Computed values

Calculations on orthorhombic intermetallic Ni<sub>2</sub>Al in Cmc2<sub>1</sub>, no. 36 (pressure: 5 GPa) with DFT (LDA) yield a volume of 10.9 Å³ per atom.